Simulation summary

At the DFT-r2SCAN level, Zn5Ni4La2 (Fmmm, no. 69) shows a density of electronic states at εF of 0.51 per eV per atom.

At the DFT-r2SCAN level, Pd3Cu2In (Cmmm) shows a density of electronic states at εF of 0.26 per eV per atom.

According to DFT-r2SCAN, CeCr6S8 (R-3) has a density of electronic states at εF of 0.20 per eV per atom.

At the DFT-r2SCAN level, GaTa2C (R3m, no. 160) shows a density of electronic states at εF of 0.34 per eV per atom.

According to DFT-r2SCAN, NiNbHfGe2 (C2/m, no. 12) has a density of electronic states at εF of 0.46 per eV per atom.

According to DFT-r2SCAN, AuCu3Y4 (Pmm2, no. 25) has a density of electronic states at εF of 0.81 per eV per atom.

At the DFT-r2SCAN level, Pr3Os4Ge13 (Pm-3n) shows a density of electronic states at εF of 0.43 per eV per atom.

According to DFT-r2SCAN, V4Co2Si5 (Ibam) has a density of electronic states at εF of 0.44 per eV per atom.

According to DFT-r2SCAN, Sr2RhAuIn4 (Amm2) has a density of electronic states at εF of 0.43 per eV per atom.

At the DFT-r2SCAN level, Pt3MnLa2Ge4 (P-4m2, no. 115) shows a density of electronic states at εF of 0.41 per eV per atom.

According to r2SCAN+U, RuCoLaO6 (P312, no. 149) has a density of electronic states at εF of 0.42 per eV per atom.

According to r2SCAN+U+rVV10, MoSnO2 (P2/c, no. 13) has a density of electronic states at εF of 0.12 per eV per atom.

According to DFT-r2SCAN, Al3PtLa2 (P63/mmc, no. 194) has a density of electronic states at εF of 0.63 per eV per atom.

According to DFT-r2SCAN, Pt4MgYSi2 (Amm2, no. 38) has a density of electronic states at εF of 0.30 per eV per atom.

According to DFT-r2SCAN, Pt2Fe (Cmcm, no. 63) has a density of electronic states at εF of 0.65 per eV per atom.

According to DFT-r2SCAN, FeMgLa4 (F-43m, no. 216) has a density of electronic states at εF of 1.10 per eV per atom.